{"compound": "amorphous Sb26As25Se49", "method": "r²SCAN with HSE06's shift", "remark": "a learned potential made the glass; this method failed a lab check: Tauc gap, between like materials", "calculated optical band gap (Tauc) [eV]": 1.18}
{"compound": "amorphous Si–C (64 at.% Si and 36 at.% C, ρ = 2.618 g/cm³)", "method": "r²SCAN+rVV10", "remark": "a learned potential made the glass", "E-modulus [GPa]": 197, "mean nearest-neighbour bond distance [Å]": 2.058, "formation energy E_f [eV/atom]": 0.249, "hydrostatic stress (compression positive) [GPa]": -5.3}
{"compound": "amorphous Ge0.08As0.27Te0.533Se0.117", "method": "hybrid DFT (HSE06)", "remark": "a learned potential made the glass", "calculated band gap Eg excluding band-tail states [eV]": 1.42}
{"compound": "amorphous Sn0.5Ga0.36Zn0.14O1.68", "method": "r²SCAN with HSE06's shift", "remark": "a learned potential made the glass", "RI at 633 nm": 2.029}
{"compound": "amorphous Si-H (34 at.% H, balance Si, ρ = 2.067 g/cm³)", "method": "DFT (r2SCAN)", "remark": "a learned potential made the glass", "DC dielectric constant": 12.5}
{"compound": "amorphous As0.24Sb0.16Te0.36Se0.24", "method": "r²SCAN with HSE06's shift", "remark": "a learned potential made the glass", "RI at 1550 nm": 4.009}
{"compound": "amorphous Al0.57Zr0.22Si0.21O1.715", "method": "DFT (r2SCAN)", "remark": "a learned potential made the glass", "DC dielectric constant": 10.1}
{"compound": "amorphous Si74C26 at 2.487 g/cm³", "method": "r²SCAN+rVV10", "remark": "a learned potential made the glass", "E-modulus [GPa]": 160, "mean nearest-neighbour bond distance [Å]": 2.142, "formation energy E_f [eV/atom]": 0.237, "hydrostatic stress (compression positive) [GPa]": -3.8}
{"compound": "amorphous Al37Sc34Hf29 oxide", "method": "r²SCAN+rVV10", "remark": "a learned potential made the glass", "material density [g/cc]": 5.543, "E-modulus [GPa]": 143, "average number of nearest neighbors per cation": 5.57, "mean nearest-neighbour bond distance [Å]": 2.016, "formation energy E_f [eV/atom]": -3.57}
{"compound": "amorphous Al0.51Zr0.3La0.19O1.65", "method": "r²SCAN with HSE06's shift", "remark": "a learned potential made the glass", "calculated optical band gap (Tauc) [eV]": 5.51, "RI at 633 nm": 1.916}
{"compound": "amorphous Si0.66Li0.19Zr0.15O1.715", "method": "r²SCAN+rVV10", "remark": "a learned potential made the glass", "material density [g/cc]": 2.787, "E-modulus [GPa]": 79.6, "average number of nearest neighbors per cation": 4.19, "mean nearest-neighbour bond distance [Å]": 1.776, "formation energy E_f [eV/atom]": -3.01}
{"compound": "amorphous Ge0.5Ti0.31Si0.19O2", "method": "DFT (r2SCAN)", "remark": "a learned potential made the glass", "DC dielectric constant": 8.06}